Crystal & Space group & Method & In 5p orbital occupancy per atom & Barycentre of the filled part of the In 5p band referenced to the Fermi energy [eV] \\
\hline
HfInRh2 & No. 139 & r²SCAN & 2.3 & -3.70 \\